An O atom (bonded to 4 In; 3.15 Å from the defect) at an O vacancy with one H 2.9 Å away (charge -1; as H on metal; the missing O was bonded to 3 In and 1 Zn; the metals nearest to the vacant site are In at 1.9 Å, In at 2.1 Å, Zn at 2.2 Å, In at 2.2 Å and In at 3.6 Å) in amorphous InGaZnO_x (In/Ga/Zn molar ratio 4/1/1) was studied in HSE06 on r²SCAN geometries (remark: such values missed their lab check; a learned potential made the glass; it may ionize in a larger cell; metals trap two of the electrons, and in HSE06 such forms are almost never as stable as charge +1; the sign means little, as η is near 1), where its ¹⁷O QCC (C_Q) equals -1.43 MHz.

A surface N atom (bonded to 2 H and Ga, and to Hf of the adsorbate; 0.1 Å above the adsorbate-free surface's top heavy atom; one of 2 alike) beside intact adsorbed HfCl4 on GaN(10$\bar{1}$0) with one NH$_{2}$ adsorbed at each top-layer Ga site and one H at each top-layer N site (coverage 1.01 per nm²) was studied in HSE06 ΔSCF on r²SCAN+rVV10 geometries (remark: its lab check passed, but had no case like this), where its N 1s BE (vs. E$_{vac}$ of the adsorbate-free surface, one-point calibration to experiment) equals 402.77 eV and its E$_{B}$(N 1s) − E$_{B}$(substrate N 1s) equals 1.59 eV.

Within HSE06, a B dopant on a Si site paired with the H interstitial ($\mathrm{B_{Si}}$–$\mathrm{H_{i}}$) in HfO$_{4}$Si [I4$_{1}$/amd, #141] (charge +1, spin 1/2, about C1 symmetry, nucleus: Si with 4 O at 1.62 to 1.63 Å, 3.2 Å from the atom with the most spin) (remark: the isotropic part lacks core polarization) is found to have a smallest-magnitude principal value of the ²⁹Si hyperfine tensor of 0.29 MHz, a ²⁹Si principal hyperfine coupling constant (intermediate in magnitude) of 1.32 MHz and a largest-magnitude principal component of A(²⁹Si) of 1.45 MHz.

An Al dopant on a Ge site paired with a Si dopant on a Ge site ($\mathrm{Al_{Ge}}$–$\mathrm{Si_{Ge}}$) in hexagonal GeO$_{2}$ (charge 0, spin 1/2, about C1 symmetry, nucleus: Al with 4 O at 1.70 to 1.87 Å, part of the defect, 1.87 Å from the atom with the most spin) was studied in HSE06 (remark: HSE06, which gave the structure, may spread the hole too far), where its e²qQ/h of ²⁷Al equals 15.7 MHz, its electric field gradient asymmetry parameter equals 0.41, its spin-up minus spin-down electron count in the atom's Voronoi cell equals -0.012 electrons, its s contribution to the site's PAW-sphere spin magnetisation equals -0.003 electrons, its local p-channel spin population (PAW-sphere projection) equals -0.006 electrons and its atomic d spin population ρ$_{d}$ (PAW sphere) equals -0.003 electrons.

substitutional CH$_{2}$ on the Te site in a freestanding 2H-MoTe$_{2}$ monolayer was studied in r²SCAN+rVV10 (remark: not checked against measurements), where its formation energy when neutral (from graphite, H2 gas and solid Te) equals 1.53 eV.

Within HSE06 on r²SCAN geometries, an O atom (bonded to 4 Zn; 3.57 Å from the defect) at interstitial H (charge +1; as a hydroxyl; nearest metals Zn at 2.4 Å, Zn at 2.5 Å, Zn at 2.6 Å, Zn at 2.8 Å and Zn at 2.8 Å) in amorphous GaZnO_x (Ga/Zn = 1/5) (remark: such values missed their lab check; a learned potential made the glass) is found to have a ¹⁷O QCC (C_Q) of -2.43 MHz.

Within r²SCAN+rVV10, the reaction Mn(PEt3)* + 2 Cl* → Mn vacancy + MnCl2(PEt3)(g) at a top Mn atom (originally bonded to 5 Cl) on MnCl$_{2}$ (10$\bar{1}$4) (1.58 nm² cell) (remark: not checked against measurements) is found to have an etch product desorption energy of 2.99 eV.

the reaction Co(tmeda)Cl* → CoCl* + tmeda* on Co/Si-terminated CoSi(100) (tmeda: tetramethylethylenediamine) was studied in rev-vdW-DF2, where its Co-N bond length in the transition state (breaking bond) equals 3.87 Å, its modulus of the imaginary harmonic frequency of the transition structure on a rigid slab equals 59 cm⁻¹ and its net Bader charge on the adsorbate in the activated complex equals -0.63 e.

Within transition-state theory on PBEsol, a single Mn adatom at a B step (with a triangular microfacet) of Ru(0001) (remark: the same calculation in r2SCAN+rVV10 missed its lab check on barriers; the search for paths was incomplete; a saddle lies slightly off the traced path) is found to have a ledge-diffusion hop rate per path along the step bottom at 25 °C of 4.8e+06 s⁻¹, a ledge-diffusion hop rate per path along the step bottom at 100 °C of 6.4e+07 s⁻¹, a ledge-diffusion hop rate per path along the step bottom at 250 °C of 1.2e+09 s⁻¹ and a ledge-diffusion hop rate per path along the step bottom at 400 °C of 6.3e+09 s⁻¹.

An O atom (of a hydroxyl; neighbours Ga at 1.91 Å (which has 4 O), Zn at 2.02 Å (4 O); H at 0.984 Å; 0.98 Å from the defect) at interstitial H (charge +1; as a hydroxyl; nearest metals Ga at 2.5 Å, Zn at 2.5 Å, Zn at 2.8 Å, Ga at 3.0 Å and Zn at 3.3 Å) in amorphous GaZnO_x (Ga/Zn = 1/2) was studied in r²SCAN with a full core hole (remark: such values missed their lab check; a learned potential made the glass; includes a lasting rearrangement of the glass), where its O K-edge absorption onset shift relative to the same atom without the defect equals 1.85 eV and its shift in the center of gravity of the O K-edge absorption relative to the same atom without the defect equals 0.99 eV.

A Mg-vacancy complex ($\mathrm{Mg_{C}}$–$\mathrm{V_{C}}$) in diamond (C) (charge -1, spin 3/2, about C2h symmetry, nucleus: C with 3 C at 1.50 to 1.51 Å and 1 Mg at 2.06 Å, 2.77 Å from the atom with the most spin, mean of 2 alike) was studied in DD-PBE0 on HSE06 geometries (remark: the ground state is unsure), where its A$_{iso}$(¹³C) equals 27.5 MHz, its anisotropic ¹³C HFC A$_{aniso}$ (A∥ = A$_{iso}$ + 2A_aniso) equals 9.13 MHz and its spin-up minus spin-down electron count in the atom's Voronoi cell equals 0.238 electrons.

Ar bound to the Si vacancy in Ti$_{5}$Si$_{3}$ (titanium silicide) [P6$_{3}$/mcm, #193] (Ar next to 8 Ti) was studied in r2SCAN, where its minimum Ar-Ti distance equals 2.44 Å and its Ar–vacancy distance (vacancy on the nearest ideal Si site) equals 0.38 Å.

thermal ALD of TiSi on Si-terminated TiSi(210) (axes b < c < a) from Ti(CH3)2Cp2, then SiCl4, then H2 (doses: 10 Pa for 2 s then 100 Pa for 10 s then 100 Pa for 10 s, with 5 s purges) was studied in a mean-field microkinetic model on rev-vdW-DF2 (worse than guessing on published processes) (remark: this model missed its lab check; growth from the precursor alone may be false; the model has no sink for the precursor's carbon, so any that stays limits growth; some by-products' volatility is assumed; no growth of TiSi, with solid TiC favoured; that may be false, as this functional puts deposition too far uphill; the cycles swing, perhaps falsely, and their mean is taken), where its net Si growth per cycle at 400 °C equals 0.12 atoms/nm² and its net Ti growth per cycle at 400 °C equals 0.13 atoms/nm².

gaseous CuCp(CO) (name: carbonyl(cyclopentadienyl)copper) was studied in CCSD(T)//ωB97X-D3(BJ) (remark: not checked against measurements), where its vertical ionisation energy (VIE) equals 8.12 eV and its adiabatic IP equals 7.96 eV.

Within r²SCAN+rVV10 on rev-vdW-DF2 geometries, an ordered monolayer of the silanetriol C4H12O3Si (O-H* + R-Si(OH)3 → O-Si(OH)2R* + H2O, R = butyl) on Si(111), with one OH on each top Si atom (remark: this kind of calculation missed its lab check; the silanes aren't cross-linked) is found to have a surface density that minimises the energy per molecule, of the two values 3.13 and 3.91 of 3.13 molecules/nm².

Within r²SCAN+rVV10, a Br dopant on a S site ($\mathrm{Br_{S}}$) in Ge$_{4}$S$_{3}$Se [P$\bar{1}$, #2] (an ordered alloy, on the 2i site with 3 Ge neighbours at a mean 2.44 Å) is found to have a Q$_{Bader}$(Br), q = +1 of -0.50 e and a Q$_{Bader}$(Br), q = -1 of -0.54 e.